First-principles data

| compound | space group | case | method | remark | result |
|---|---|---|---|---|---|
| Al4Se4TeS | Pmm2 | - | PBEsol | - | calculated band-gap energy 2.3 eV |
| SrIn2Ge2O8 | P-3 | - | MACE-MPA-0 (machine-learned potential) | - | enthalpy of formation -2.0 eV/atom |
| ZrTa2Ir2Ga2 | R-3m | - | OFR2 | - | electronic DOS in a window of about ±0.2 eV centered on the Fermi energy 0.296 states/eV per atom |
| Sc4InGeC2 | P-6m2 | - | HSE06 | - | calculated band-gap energy 0.0 eV |
| PtPd3Ni4 | I4/mmm | (100) surface plane, 5.7 Å thick | r²SCAN | - | average nearest-neighbor distance 2.582 angstrom; slab thickness d between the centres of the outermost atoms 3.878 angstrom; minimum interatomic distance 2.547 angstrom |
| HfTaSi2C4 | P3m1 | - | PET-OMat-S (machine-learned potential) | without LO-TO splitting | ω_max(Γ) 772 1/cm |
| Y3Zn4Al7 | C2/m | Mg incorporated on the Zn sublattice (9-fold site), sublattice concentration 1/12 | r²SCAN | - | energy of substitution 0.9 eV |
| InAsO4 | Cmcm | neutral O vacancy (3-fold site), 36-atom cell, from the pure elements | r²SCAN | - | E_f 3.3 eV |
| Ta2Ge | I4/mcm | - | r²SCAN | - | length of lattice vector a 6.191 angstrom; cell parameter along the c axis 5.239 angstrom; mass density 14.37 g/cc; average nearest-neighbor distance 2.651 angstrom; minimum interatomic distance 2.619 angstrom |
| Hf5CN4 | I4/mmm | (110) surface plane, 9.0 Å thick | N12 | doubtful: it includes the strain energy of another functional's geometry | specific surface energy 1.7 J/m2 |
| NaCdSbS3 | C2/c | (001) surface plane, 16.5 Å thick | LDA | doubtful: it includes the strain energy of another functional's geometry | specific surface energy 0.2 J/m2 |
| YGa3Al2 | P-3m1 | (10-10) surface, 3.9 Å film | PBEsol | - | specific surface energy 1.2 J/m2 |